Calculated properties

C13H4F5N (P-1)
functional: r2SCAN+rVV10 shifted to the HSE06 gap
index of refraction at 589 nm along a principal axis tilted 37° from b: 1.50
refractive index at 589 nm in a direction 33° from the a axis: 2.13
principal refractive index at 589 nm (axis inclined 18° to c): 2.56

hexagonal GeSb4Te7 (P-3m1)
functional: r2SCAN+rVV10 shifted to the HSE06 gap
ordinary refractive index at 589 nm: 4.61
RI at 589 nm (along c): 5.71

C9H10N2S2 (P-1)
functional: r2SCAN+rVV10 shifted to the HSE06 gap
principal refractive index at 589 nm (axis inclined 44° to c): 1.58
refractive index at 589 nm in a direction 34° from the a axis: 2.02
principal refractive index at 589 nm (axis inclined 54° to c): 2.61

C2H10ClN2O2P (P21)
functional: r2SCAN+rVV10 shifted to the HSE06 gap
refractive index for 589 nm light polarised parallel to the b-axis: 1.66
principal refractive index at 589 nm (axis inclined 41° to c): 1.68
refractive index at 589 nm in a direction 46° from the a axis: 1.68

Cd1 Cl2 I2 Rb2 (I4/mmm)
functional: r2SCAN+rVV10 shifted to the HSE06 gap
ordinary refractive index at 589 nm: 1.84
RI at 589 nm (along c): 1.95

Na1 Np3 O12 Rb2 (R-3m)
functional: r2SCAN shifted to the HSE06 gap with spin–orbit coupling
ordinary refractive index at 589 nm: 2.30
RI at 589 nm (along c): 2.01

Gd2 Mo1 O6 (I41/acd)
functional: r2SCAN shifted to the HSE06 gap
ordinary refractive index at 589 nm: 2.18
RI at 589 nm (along c): 2.27

Tl2Mn3F8 (C2/m)
functional: r2SCAN+U shifted to the HSE06 gap
RI at 589 nm (almost normal to the bc plane): 1.64
principal refractive index at 589 nm (axis inclined 6° to c): 1.64
refractive index for 589 nm light polarised parallel to the b-axis: 1.65